Computed values

Ga6Al2AsP5Sb2 (Pm) | GGA-PBE | formation energy referenced to the R3m phases of Ga3AlAs3Sb and Ga3AlP3Sb: 0.859 meV per atom
Ga3AlAsP2Sb (#8) | PET-OMAD-S (machine-learned potential) | formation energy referenced to the R3m phases of Ga3AlAs3Sb and Ga3AlP3Sb: 1.393 meV per atom